Computed values

NbV3S8 (space group Imm2) by SevenNet-0 (machine-learned potential) (remark: doubtful: it includes the strain energy of another functional's geometry) -> energy relative to the composition-weighted average of NbS2 and VS2 in their P63/mmc forms 11.02 meV/atom